DFT results

DFT (r2SCAN) gives Ta2Pd (I4/mmm, tetragonal) (remark: without LO-TO splitting) a highest zone-center phonon of 172 cm⁻¹.
hybrid DFT (HSE06) gives Y6SnGeC2 (Fm-3m) a density of states within about 0.4 eV of the Fermi level of 0.372 states/eV per atom, a shear modulus (Hill average) of 69.55 GPa, a Young's modulus (Hill average) of 165.1 GPa, a highest zone-centre vibration of the computed cell of 504.7 cm⁻¹, an energy of mixing from Y3SnC and Y3GeC in the Pm-3m structure of 3.627 meV/atom and a Poisson's ratio (Hill average) of 0.187.